Calculated properties

formula & symmetry & case & theory & remark & result \\
\hline
Ga-Zn-O in the amorphous phase (Ga:Zn at. ratio 1:1) & - & O atom (bonded to 2 Ga and 2 Zn; to 2 Ga and 1 Zn without the defect; 3.30 Å from the defect) at interstitial H (charge +1; as a hydroxyl; nearest metals Ga at 2.4 Å, Zn at 2.6 Å, Zn at 2.6 Å, Ga at 2.6 Å and Zn at 2.7 Å) & r2SCAN & not checked against measurements; a learned potential made the glass; without the cell's charged background, about 0.2 eV higher per unit of positive charge; with the core hole its sign may differ & initial-state ΔBE(O 1s) vs. the O mean in the defect-free film 0.61 eV; initial-state ΔBE(O 1s) vs. the same atom without the defect 0.51 eV \\
antipolar Pbca-ZrO2 with 3.12% of the host cations replaced by zinc and 3.12% by molybdenum & - & stress-free, one quasi-random Zr30ZnMoO64 cell & r2SCAN+rVV10 & - & ECN(Zn) 5.8; average bond length of Zn 2.152 angstrom; ECN(Zr) 6.8; average bond length of Zr 2.146 angstrom; ECN(Mo) 6.3; average bond length of Mo 1.974 angstrom \\
isolated Ge adatom on the bare TaC(100) surface & - & - & RPBE & not checked against measurements & ΔE_ads from the free atom (negative = exothermic) -3.366 eV \\
Si40O70 model of amorphous SiOₓ with x = 1.75 & - & reaction Si-O + HBr → Si-Br + H-O of one molecule with one Si-O bond, at one 1.64 Å bond picked for a low product, with the attacked Si bonded to 4 O, and the leaving O to 2 Si at an angle of 128° to the bond & transition-state theory on r2SCAN+rVV10 & not checked against measurements; the glass is a bond-switching model; other bonds change too; a higher saddle may lie on the way; no tunnelling or back reaction & log10 of the pre-exponential factor in s⁻¹ at 900 °C, including the zero-point contribution 12.2 \\
gaseous Fe(CO)3(OH2) & - & name: aquatricarbonyliron & CCSD(T)//ωB97X-D3(BJ) & not checked against measurements; a large triples correction; a ground state's spin is unsure; spin-contaminated; an electronic state is unsure & vertical detachment energy of the anion (weakly bound fragments) 2.80 eV \\
Co1 Si2 & Fm-3m & (111) cleavage through a layer of substitutional In on Si sites, fluorite-type structure, 2.05 In per nm² or 1 per 4 primitive cells of the plane, neutral cell, cut between atomic planes 1.53 Å apart, with Si outermost on both sides & r2SCAN & not checked against measurements & change in relaxed cleavage energy per indium atom (energy of segregation from the crystal to the cleaved surface, negative means embrittlement) -1.71 eV; relative change in relaxed W_sep vs. the pure crystal -16.7 %; relaxed W_sep (total for the two surfaces) 2.80 J/m2 \\
bare monoclinic WO3(001) & - & reaction H2O → OH* + H* (dissociative adsorption), 1.08 nm² cell & r2SCAN+rVV10 & - & Bader net atomic charge on the reacting W atom, transition state 3.16 e; Bader net atomic charge on the reacting H atom, transition state 0.64 e \\
C-type Y2O3 & - & Al_Y–O_i complex, charge 0, C1 symmetry, local vibrational mode: the 2nd highest of 2, mainly a stretch of O-Al & RPBE at r2SCAN's lattice & its lab check passed, but had no case like this; may lie within the host's longitudinal optical band & harmonic wavenumber 635 cm⁻¹ \\
formation of cyclo[C(CHCH)CH(O)CHCHCH]* and H* from cyclo[C(CHCH2)CH(O)CHCHCH]* on the Rh(100) facet & - & - & RPBE//rev-vdW-DF2 & - & E_TS − E_IS, with the adsorbed reactant as initial state 0.71 eV \\
adsorbed indium cluster of 4 atoms on clean InP(110) & - & unreacted with the surface & r2SCAN+rVV10 & this method missed its lab check; the heaped form may be barely stable, or a saddle; the flat form isn't level & energy difference between heaped or upright and flat-lying structures (former minus latter) 1.00 eV \\
Ga vacancy near the Al2O3/As-terminated In0.5Ga0.5As(001) interface & - & 2.4 Å into the In0.5Ga0.5As from interface 1, the upper As-terminated (001) face of In0.5Ga0.5As against Al2O3, at a site bonded to 4 As, Fermi level at the VBM of In0.5Ga0.5As, against α-Ga & r2SCAN & one site in one model; the defect moves or rebonds away from this site; not checked against measurements & formation energy, charge state +1 2.02 eV \\
amorphous In-Ga-Zn oxide (In:Ga:Zn = 1:2:1) & - & O atom (bonded to 3 In and 1 Ga at 1.89 to 2.49 Å), defect-free, quenched sample 7 & LAK on r2SCAN geometries & such values missed their lab check; a learned potential made the glass & C_Q (e²qQ/h) of ¹⁷O -1.54 MHz \\
pristine (001) facet of m-HfO2 & - & C atom (bonded to 3 H and N; one of 8 alike) of intact adsorbed Hf(NMe2)4, coverage 0.95 per nm² & HSE06 ΔSCF on r2SCAN+rVV10 geometries & its lab check passed, but had no case like this; the surface is metastable, as it has a lower form; partly dissociated, with a bond stretched by over 18%; includes a rearrangement of the slab & binding energy E_b of the carbon 1s level with respect to the vacuum level of the surface without adsorbates (calibrated to one measured line) 290.39 eV \\
P on Si's site with added H near the interface of pseudomorphic Si0.5Ge0.5 on Si(001) & - & 3.4 Å into the Si from interface 1 & HSE06 & one site in one model; the passivant doesn't stay bonded at the defect & net spin moment of the cell at charge +2 0.00 Bohr magnetons \\
InGaZnO4 (amorphous, low density, 5.53 g/cm³) & - & O atom (neighbours Ga at 1.82 Å (which has 4 O), Ga at 1.89 Å (5 O), Zn at 2.01 Å (5 O)), defect-free, quenched sample 6, 1 eV broadening, energy scale calibrated to ZnO's measured peak & LAK with a full core hole on r2SCAN geometries & such values missed their lab check; a learned potential made the glass & oxygen K-edge XAS onset (0.25 Mb cross-section threshold) 532.32 eV; O K-edge XAS centroid (528–548 eV) 538.64 eV; position of the only O K-edge absorption peak 535.2 eV \\
antiferrodistortive SrTiO3 & - & Cd_Ti, charge -1, spin 1/2, about C1 symmetry & r2SCAN on HSE06 geometries & this charge is never the stable one; some of the distortion may be the host's own & total spin population on the Cd atoms 0.04 electrons; total spin population on the O atoms 1.01 electrons; total spin population on the Sr atoms -0.01 electrons; total spin population on the Ti atoms -0.04 electrons \\
Cu(111) without adsorbates & - & one impact of a neutral 50 eV Ar atom, incident at 30° from the normal, on a line that passes 0.44 Å from Cu at the top and 1.77 Å from Cu at the top, slab at 0 K, depths below the host's highest atom, negative above it & r2SCAN molecular dynamics & one trajectory, not a mean & E_kin,slab(t = 23.6 fs) 13.50 eV; E_kin,slab(t = 32.6 fs) 29.33 eV; E_kin,slab(t = 48.4 fs) 26.07 eV; E_kin,slab(t = 64.5 fs) 19.72 eV; E_kin,slab(t = 72.5 fs) 20.13 eV; E_kin,slab(t = 88.5 fs) 17.15 eV \\
aqueous cleavage of the Si-H bond of Si-H on the dimer of a nine-atom cage cut from Si(100) and capped with H (a cluster model of silicon) by HF with H3O⁺ & - & 3 further explicit waters, etchant at 1 mol/L, its parts already together, direct path with no adduct & LC-ωPBE-D3(BJ)/SMD//B3LYP-D4 & this method missed its lab check & ΔG of the reactant complex vs. separated reactants (25 °C) 25.9 kJ/mol; Gibbs free energy of activation for Si–F bond formation, Si–H bond cleavage and H transfer at 25 °C relative to the separated reactants 145.4 kJ/mol \\
B4 ZnO & - & Al_Zn–Sn_Zn complex, charge +1, Cs symmetry, local vibrational mode: the 2nd highest of 7 & RPBE at r2SCAN's lattice & its lab check passed, but had no case like this; the structure may be metastable in r2SCAN & harmonic wavenumber 718 cm⁻¹ \\
the reaction H2* → 2 H* on Al-terminated Ni2Al3(10-11) & - & - & harmonic transition-state theory on RPBE//rev-vdW-DF2 & - & log10 k_fwd (s⁻¹) at 200 °C 7.3; log10 k_fwd (s⁻¹) at 300 °C 7.7; log10 k_fwd (s⁻¹) at 400 °C 8.0; common logarithm of the rate constant of the back reaction in s⁻¹ per site, at 300 °C and unit coverages 4.2; log10 of the reactive uptake coefficient per gas-surface collision at T = 300 °C -4.2 \\
C2H2/C54-TiSi2(131) (Si/Ti-terminated, axis convention a < b < c) & - & - & RPBE//rev-vdW-DF2 & the same calculation in rev-vdW-DF2 missed its lab check & energy of adsorption (negative = exothermic) -2.25 eV; formation energy referenced to gas-phase CH4 and H2 2.29 eV \\
first intermediate (IM1) of the aqueous SiF3-OSiH3 + HF reaction (Si–O cleavage, SiO2 cluster model) & - & 4 further explicit waters, etchant at 1 mol/L, associative path; at this point: adduct & B3LYP-D4/C-PCM & - & length of the Si–O bond to the leaving group 1.659 angstrom \\
(10-14) surface of CoCl2 with one extra CoCl2 unit & - & reaction Co* + Cl* + H2(g) → CoH* + HCl(g) at the added Co atom (originally bonded to 4 Cl), 1.49 nm² cell & r2SCAN+rVV10 & not checked against measurements & energy of reaction for ligand uptake 1.18 eV \\
F-43m GaP with [Sn_Ga] = 1.5×10²¹ cm⁻³ (6.25% of Ga sites) & - & periodic array of neutral dopants, at the undoped r2SCAN lattice, no spin-orbit coupling & TASK on r2SCAN geometries & the same calculation in HSE06 missed its lab check & calculated band gap change of the undoped host at the same electron concentration in a jellium background -0.051 eV \\